Calculated properties

According to optB86b-vdW on r2SCAN geometries, V migration by the vacancy mechanism in RuAl in Pm-3m (starting from V on Ru's site and a vacancy of Ru, whose lowest pair has V moved to Al's site) (remark: not checked against measurements; an upper bound; activation energies built on it missed their lab check) has a migration barrier (in all three dimensions) of 2.08 eV and a top of the highest hop in which the guest moves (above the lowest guest-vacancy pair) of 1.80 eV.